ordered Si₀.₃₇₅Ge₀.₆₂₅O₂ (P1) was studied in SevenNet-l3i5+D3(BJ) (machine-learned potential), where its mixing enthalpy with respect to C2/c SiO₂ and C2/c GeO₂ equals 11.69 meV atom⁻¹.

Within HSE06 hybrid DFT, Si5Ge3O16 (P1) (remark: doubtful: it includes the strain energy of another functional's geometry) is found to have a mixing enthalpy with respect to C2/c SiO₂ and C2/c GeO₂ of 5.187 meV atom⁻¹.